DFT results

According to HSE06, Zn2Si2As3Sb (No. 5) (remark: doubtful: it includes the strain energy of another functional's geometry) has a formation enthalpy of -0.21 eV/atom.

According to r²SCAN, Co2PtCu8 (C2/m) has a magnetic moment per atom of 0.35 μB/atom.

At the r²SCAN level, HfTi4N5 (No. 139) (uniaxial strain ε = +2.25% along [110]) shows an average DOS within approximately ±0.2 eV of the Fermi level of 0.423 states/eV per atom, an elastic strain energy of 7.828 meV per atom and a uniaxial stress (+ tensile, − compressive) of 10.63 GPa.

According to LDA, Rb3FeH6 (Fm-3m) has a magnetic moment per atom of 0.10 μB/atom.